Computed values

AM05 run on filled skutterudite Fe4LaSb12 finished: lattice constant a = 9.037 Å [observed: a = 9.139 Å (filled skutterudite)]